{"formula": "C4H9N7", "sg": "P21/m", "xc": "r2SCAN+D3(BJ)", "remark": "doubtful", "conduction-band effective mass [m_e]": 2.99}
{"formula": "cubic Zr5SnN8", "sg": "F-43m", "xc": "DD-PBE0", "calculated lowest direct bandgap [eV]": 1.845}
{"formula": "monoclinic Y2C3N6", "sg": "C2/m", "case": "+1% strain applied along the [010] axis", "xc": "DFT (PBEsol)", "conduction-band effective mass [m_e]": 0.78}
{"formula": "GeSi5", "sg": "C222", "case": "+3% biaxial strain in the (001) plane", "xc": "DFT (r2SCAN)", "remark": "doubtful: the gap is so narrow that the bands may be inverted", "mh* (harmonic average over directions) [m_e]": 0.204}
{"formula": "rhombohedral LuGaB2O6", "sg": "R-3", "case": "under biaxial strain of +3% in the (0001) plane", "xc": "DFT (PBEsol)", "calculated electronic band gap [eV]": 4.50}
{"formula": "monoclinic Fe2IrRh3Pt3", "sg": "Cm", "case": "under biaxial strain of +1% in the (010) plane", "xc": "SevenNet-l3i5 (machine-learned potential)", "remark": "not the ground state", "E_strained − E_unstrained [meV per atom]": 1.595, "mean in-plane stress (negative in compression) [GPa]": 1.814}
{"formula": "cubic Mg4Nb4FeRu3Ni4", "sg": "P-43m", "xc": "DFT (PBEsol)", "calculated electronic band gap [eV]": 0.00}
{"formula": "monoclinic Ge2Se5", "sg": "C2/m", "xc": "SCAN", "enthalpy of formation [eV atom⁻¹]": -0.05}